Computed values

Compound & Space group & Case & Method & Calculated electronic band gap [eV] \\
\hline
Sr2Cl2BrI & R3m & +1.2% biaxial strain in the (0001) plane & HSE06@PBE & 5.26 \\